Computed values

Within r2SCAN-D4//ωB97X-D3(BJ), the reactant complex of the gas-phase insertion Ru(CH3)Cp(CO)2 + SiCl2 → Ru(SiCl2CH3)Cp(CO)2 (multiplicity = 1) (remark: not checked against measurements) is found to have a relative enthalpy at 298 K (vs. separated reactants) of -30.4 kJ/mol.
Within PBE0-D3(BJ)//ωB97X-D3(BJ), the post-reaction complex of the ligand exchange Mo(CH<sub>3</sub>)<sub>3</sub>F<sub>3</sub> + Al(CH<sub>3</sub>)<sub>3</sub> → Mo(CH<sub>3</sub>)<sub>4</sub>F<sub>2</sub> + Al(CH<sub>3</sub>)<sub>2</sub>F in the gas phase (multiplicity = 1) (remark: not checked against measurements) is found to have a relative enthalpy at 298 K (vs. separated reactants) of -174.3 kJ/mol.
Within PBE0-D3(BJ)//ωB97X-D3(BJ), the reactant complex of the gas-phase ligand exchange Ti(N(CH3)2)4 + BCl3 → Ti(N(CH3)2)3Cl + BCl2N(CH3)2 (multiplicity = 1) (remark: not checked against measurements) is found to have a relative enthalpy at 298 K (vs. separated reactants) of -147.3 kJ/mol.
the exit-channel complex of the gas-phase IrCl₃ + SiH(CH₃)₃ → IrHCl₂ + SiCl(CH₃)₃ ligand exchange (spin triplet) was studied in ωB97M-V//ωB97X-D3(BJ) (remark: not checked against measurements; strong spin-orbit coupling is left out), where its relative enthalpy at 298 K (vs. separated reactants) equals -182.8 kJ/mol.
Within r2SCAN-D4//ωB97X-D3(BJ), the product complex of the gas-phase ligand exchange Sc(N(CH3)2)3 + Si2H6 → ScH(N(CH3)2)2 + CH3N(CH3)SiH2SiH3 (singlet) (remark: not checked against measurements) is found to have a relative enthalpy at 298 K (vs. separated reactants) of -53.1 kJ/mol.
the reactant complex of the gas-phase oxidative addition IrCp + HI → IrHCpI (multiplicity = 3) was studied in PBE0-D3(BJ)//ωB97X-D3(BJ) (remark: not checked against measurements; strong spin-orbit coupling is left out), where its relative enthalpy at 298 K (vs. separated reactants) equals -131.9 kJ/mol.
the product complex of the gas-phase reaction CoCp2 + C6H5OH → Co(OC6H5)Cp + CpH (doublet; second reactant: a molecular model of a phenolic hydroxyl; surface modeled: an oxidised carbon mask, or a resist) was studied in r2SCAN-D4//ωB97X-D3(BJ) (remark: not checked against measurements), where its relative enthalpy at 298 K (vs. separated reactants) equals 11.7 kJ/mol.
Within ωB97M-V//ωB97X-D3(BJ), an intermediate of the gas-phase ligand exchange Ni(CH2CHCH2)Cp + BCl3 → NiCpCl + BCl2CH2CHCH2 (S = 0, new bonds formed and old bonds not yet broken) (remark: not checked against measurements) is found to have a relative enthalpy at 298 K (vs. separated reactants) of -70.0 kJ/mol.